Calculated properties

According to rev-vdW-DF2, the reaction Ru(C2H5)Cp(CO)2* → Ru(C2H5)(CO)2* + (Cp)* on Ru(10-15) precovered with 11.8 H per nm² (1.69 nm² cell) (remark: the barrier may be too high, as the path starts above the reactants' lowest state; DFT didn't follow the whole path) has a Ru-C distance in the transition state (breaking bond) of 2.19 Å, a magnitude of the transition state's imaginary frequency (rigid slab) of 66 cm-1, a net Bader charge on the adsorbate in the transition state of -0.86 e and a zero-point correction to the forward barrier of -0.05 eV.